Computed values

- pristine InP(110) after adsorption of 0.7 HBr/nm², removal of one surface atom as InBr(g), surface unit cell of 1.47 nm²: RPBE//r²SCAN+rVV10 (remark: not checked against measurements; an upper bound) energy of removal at the most favourable site found, using surface ligands where any are needed 1.56 eV
- Ti adatom on free-standing O-doped 1H-WSe2 monolayer (one upper-face Se replaced by O): rev-vdW-DF2 on r²SCAN+rVV10 geometries (remark: not checked against measurements; a trap on the path costs more to leave; from below, a trap on the path costs more to leave; assumes that the spin changes freely) energy barrier for penetration through the sheet from above, measured from the landing site 2.05 eV, through-sheet diffusion barrier from below, starting at the landing site 0.69 eV
- SiH4 on amorphous SiO2 bearing 4.1 nm⁻² F, not dissociated, surface concentration 0.69E14 cm-2: HSE06-D3//r²SCAN+rVV10 (remark: not checked against measurements; one small patch, and a learned potential made the glass; the surface is metastable, as it has a lower form) adsorption energy E_ads (negative = exothermic) -0.37 eV
- regular O atom near the a-Al2O3/a-InGaZnO4 interface, 3.8 Å into the amorphous InGaZnO4 from interface 1, total charge +1, reaction: O-H → H on another O, sought towards the channel's middle: HISS (remark: one path at one site in one model; not checked against measurements) reverse barrier 1.16 eV
- Ni in place of one Si atom in the top plane of the Ni/Si-terminated NiSi(111) surface, axes b < a < c, Ni relaxes off the site: rev-vdW-DF2 (remark: this method missed its lab check on pure metals; a host atom moved far off its site) E_f(Ni_Si) referenced to solid Si and FM bulk Ni 0.84 eV, seg. energy (ref. like site at depth 4.9 Å, negative favors this site) -0.61 eV
- the gas-phase dissociative electron attachment e⁻ + IrCp(CO)(PMe3) → IrCp(CO)⁻ + PMe3: r²SCAN-D4//ωB97X-D3(BJ) (remark: not checked against measurements) thermochemical threshold at 0 K 1.50 eV
- clean TiN(100) surface, reaction Hf(NMe2)4 → C8H23HfN4* + H* (by C-H scission, on the surface's metal atoms; Hf(NMe2)4 = tetrakis(dimethylamido)hafnium) at a full inhibitor layer of 3-hexyne (bound by hexyne → C6H9* + ½ H2; 2.8 per nm²), 1.78 nm² surface unit cell: r²SCAN+rVV10 (remark: not checked against measurements; a product has no bond to the surface, and might desorb; its electronic state is in doubt) ΔEr for forming the adsorbed products from the non-interacting reactants 0.95 eV
- Mo atom occupying the B lattice site of a freestanding h-BN single layer: HSE06 (remark: such sites, shapes and spins missed their lab check) overall spin moment when the charge is +1 2 Bohr magnetons, d_min(Mo–N) in charge state +1 1.86 Å, Bader charge of Mo for the defect in charge state +1 1.79 e, overall spin moment when the charge is 0 3 Bohr magnetons, d_min(Mo–N) in charge state 0 1.94 Å, Bader charge of Mo for the defect in charge state 0 1.49 e